DFT results

| Compound | Functional | Remark | Result |
|---|---|---|---|
| monoclinic ScTaO4(010)/orthorhombic SiSe2(110) stack | r²SCAN+rVV10 with HSE06 band edges | - | barrier height for holes going from ScTaO4 to SiSe2 -1.85 eV; barrier height for electrons going from SiSe2 to ScTaO4 1.29 eV |
| rock-salt TbAs(100)/tetragonal LaOBr(001) | r²SCAN+rVV10 with HSE06 band edges | this method failed a lab check: a barrier's change between two metals on one substrate; 4f levels left out | n-type SBH 1.23 eV; p-type SBH 3.79 eV |